First-principles data

optB88-vdW gives Zr2CoSi [Pmc21] an electronic DOS in a window of about ±0.2 eV centered on the Fermi energy of 1.028 states/eV per atom. r2SCAN predicts that a neutral palladium monovacancy (V<sub>Pd</sub>) (next to 3 Cu, 1 Ni and 8 Pd) in CuNiPd<sub>6</sub> [C2/m] (periodic cell with 32 atoms) has a mean outward NN displacement Δr around the defect of -0.047 Å and a max. displacement of host atoms of 0.102 Å. PBEsol predicts that a (001) slab of HfIn<sub>2</sub>Cl<sub>2</sub>Br<sub>4</sub> [C2/m] (6.0 Å thin film) has an ionization energy of 6.33 eV. HSE06 predicts that K<sub>3</sub>Cs<sub>3</sub>H<sub>4</sub>F<sub>2</sub> [C2] has a V/N of 26.4 Å³ per atom. HSE06 predicts that a (100) slab of ZnPt<sub>5</sub>Mn<sub>2</sub> [Pbam] (5.4 Å thin film) (remark: doubtful: it includes the strain energy of another functional's geometry) has a surface energy per unit area of 2.01 J m⁻². r2SCAN gives FeNbP [Pnma] an E<sub>f</sub> of -0.79 eV/atom. optPBE-vdW gives Sn substituting for Ta in L12 TaCo3 [Pm-3m] (1 in 8) a substitution energy E<sub>sub</sub> of 1.68 eV. r2SCAN gives the (11-20) surface of Ge3Si6C [R3m] (3.7 Å film) an ionization energy of 5.28 eV. SOGGA predicts that a scandium-on-zirconium substitution (Sc<sub>Zr</sub>) in Zn<sub>2</sub>Ir<sub>4</sub>ZrHf [P4/mmm] (1 in every 4 substituted) (remark: doubtful) has an electronic DOS in a window of about ±0.4 eV centered on the Fermi energy of 0.180 states/eV per atom. WC gives a (001) slab of Ta<sub>3</sub>GeSi<sub>5</sub> (thickness ≈ 13 Å, indexed as {0001} in the underlying hexagonal cell, Ga substituted for the outermost Si) a work function of 3.93 eV. HISS predicts that a calcium-on-barium substitution (Ca<sub>Ba</sub>) (site 2 of 3) in Hf<sub>4</sub>Ba<sub>5</sub>S<sub>13</sub> [I4/mmm] (1 in every 10 substituted) has a calculated largest eigenvalue gap in the neighborhood of the Fermi level of 1.768 eV and a calculated highest occupied to lowest unoccupied eigenvalue gap of 1.768 eV. r²SCAN+D3(BJ)-ATM gives a (001) slab of LiKO [Cmce] (6.4 Å thin film) a conduction band minimum below the vacuum level of 1.58 eV. PBEsol+DMFT gives Fe<sub>4</sub>Bi<sub>2</sub>SO<sub>8</sub> [Pm] (two widely spaced dopants) (remark: not the ground state) a largest paramagnetic-state d-shell local moment at long times of 4.703 μB and a maximum equal-time d-shell moment of 4.730 μB. r2SCAN gives cubic pyrochlore Sc<sub>2</sub>Ge<sub>2</sub>O<sub>7</sub> a median photon energy hν for optical transitions of 8.696 eV. HSE06 gives rock-salt NbC an electronic DOS in a window of about ±0.4 eV centered on the Fermi energy of 0.301 states/eV per atom. r2SCAN gives GaMnPtBa [Cm] a V/N of 24.9 Å³ per atom.